1. indium interstitial near the heterointerface of an amorphous HfO<sub>2</sub> film on amorphous In<sub>3</sub>GaZn<sub>2</sub>O<sub>8</sub>, 1.0 Å into the amorphous HfO2 from interface 1, bonded to 4 O at charge +3, bonded to 1 In + 3 O at charge +1: HSE06 hybrid DFT (remark: one site in one model; a metastable level; includes a wider rearrangement of the stack; not converged with the cell's size; this method missed its lab check; includes rebonding) Franck–Condon (vertical) transition level from charge +2 to +1, above E<sub>v</sub> of a-In<sub>3</sub>GaZn<sub>2</sub>O<sub>8</sub> 2.45 eV, E<sub>rel</sub> (q: +2 → +1, after the vertical transition) 1.13 eV, Franck–Condon (vertical) transition level from charge +1 to +2, above E<sub>v</sub> of a-In<sub>3</sub>GaZn<sub>2</sub>O<sub>8</sub> 0.31 eV, E<sub>rel</sub> (q: +1 → +2, after the vertical transition) 1.01 eV, mass-weighted displacement ΔQ between charge states +2 and +1 8.1 amu^½ Å
2. interstitial O near the interface of amorphous Al2O3 on amorphous In3GaZn2O8, 2.4 Å into the amorphous In3GaZn2O8 from interface 1, bonded to 2 Ga + 1 O at charge +2, bonded to 2 Ga + 1 Zn at charge -2: HSE06 hybrid DFT (remark: one site in one model; a metastable level; the glass itself may hold the carrier; not converged with the cell's size; its depth differs with its charge; this method missed its lab check; includes rebonding) Franck–Condon (vertical) transition level from charge -1 to -2, above E<sub>v</sub> of a-In<sub>3</sub>GaZn<sub>2</sub>O<sub>8</sub> 3.11 eV, E<sub>rel</sub> (q: -1 → -2, after the vertical transition) 2.18 eV, mass-weighted displacement ΔQ between charge states -1 and -2 29.1 amu^½ Å